Computed values

1. In at the Σ5 (001) twist grain boundary in bcc Mo, lowest-energy site, one solute atom per 0.99 nm²: r2SCAN shortest In–Mo interatomic distance involving the solute 2.76 Å, Bader charge of the indium solute -0.03 e, volume of the Voronoi polyhedron around the In solute 18.3 Å^3